Calculated properties

| formula | symmetry | method | remark | E$_{form}$ [eV atom⁻¹] |
|---|---|---|---|---|
| Hf2ZrS4Te2 | P3m1 | HSE06+D3(BJ) | doubtful: it includes the strain energy of another functional's geometry | -1.55 |